Computed values

Mn2 N2 Sr1 [P-3m1]; DFT (r2SCAN); E_form -0.65 eV atom⁻¹
K1 La1 Te2 [P6₃/mmc]; DFT-PBE; E_form -1.49 eV atom⁻¹
Ca2 Mn1 N4 Ti1 [R-3m]; DFT (r2SCAN); E_form -1.23 eV atom⁻¹
Cs2 F6 W1 [P-3m1]; r²SCAN+U; E_form -2.99 eV atom⁻¹
Hf2 S2 Ti3 [C2/m]; DFT (r2SCAN); E_form -0.97 eV atom⁻¹
LiHS·H₂O [Pmn2₁]; optB86b-vdW; E_form -0.90 eV atom⁻¹
CsMnScSe3 [Cmcm]; r²SCAN+rVV10; E_form -1.59 eV atom⁻¹
sodium borohydride (NaBH₄) [Ama2]; DFT (r2SCAN); E_form -0.36 eV atom⁻¹ [lab value: NaBH4 (Fm-3m): formation enthalpy = -188.6 kJ/mol (298 K)]
Ca2C3 [Fdd2]; DFT (r2SCAN); E_form -0.15 eV atom⁻¹
CdMnOF2 [P-1]; r²SCAN+U; E_form -2.23 eV atom⁻¹
Ag1 Ga1 Se4 Sn1 [I-4]; r²SCAN+rVV10; E_form -0.47 eV atom⁻¹
TaRe2B6 [R-3m], no spin; DFT (r2SCAN); E_form -0.51 eV atom⁻¹
Br7 Cs3 Sn2 [I4/mmm]; r²SCAN+rVV10; E_form -1.47 eV atom⁻¹
Ba1 S4 Sn1 Tl2 [Cc]; r²SCAN+rVV10; E_form -1.01 eV atom⁻¹
Br4 Cs2 Ge1 [I4/mmm]; HSEsol; E_form -1.41 eV atom⁻¹
Mo2 Rh6 W1 Zn1 [Amm2]; DFT (r2SCAN); E_form -0.21 eV atom⁻¹
Mg1 Mn1 Te2 [P4/nmm]; DFT (r2SCAN); E_form -0.75 eV atom⁻¹
Sr3PBr3 [Pm-3m]; r²SCAN+rVV10; E_form -2.08 eV atom⁻¹
C2 Nb1 Ti1 [P4/mmm]; DFT (r2SCAN); E_form -0.84 eV atom⁻¹
Ag3 O8 Rh4 [R-3m]; DFT (r2SCAN); E_form -0.71 eV atom⁻¹
cobalt(II) selenide (CoSe) [F-43m]; DFT (r2SCAN); E_form -0.30 eV atom⁻¹ [lab value: CoSe (P63/mmc): formation enthalpy = -14.6 kcal/mol (298 K)]
wolframite-type NaScW₂O₈; DFT (r2SCAN); E_form -2.70 eV atom⁻¹
Ba1 S8 Zr6 [R-3]; DFT-PBE; E_form -1.51 eV atom⁻¹
Nb4 O6 Sr1 [P4/mmm]; DFT (r2SCAN); E_form -2.64 eV atom⁻¹
Ca1 Te2 Yb1 [Pnma]; DFT-PBE; E_form -1.57 eV atom⁻¹
Bi1 Rb1 S2 [R-3m]; DFT-PBE; E_form -0.79 eV atom⁻¹
Ba2 Mn1 O6 Sb1 [I4/mmm]; r²SCAN+U+rVV10; E_form -2.53 eV atom⁻¹
NaCeO2 [I41/amd]; DFT (r2SCAN); E_form -2.90 eV atom⁻¹
Cr1 Nb1 O6 V1 [Cmmm]; r²SCAN+U; E_form -2.64 eV atom⁻¹
F4 In1 Li1 [P312]; DFT (r2SCAN); E_form -2.89 eV atom⁻¹
Li2 Mn1 O2 [Fdd2]; DFT (r2SCAN); E_form -1.92 eV atom⁻¹
Cl4 Rb1 Ti1 [Cmcm]; r²SCAN+U; E_form -2.01 eV atom⁻¹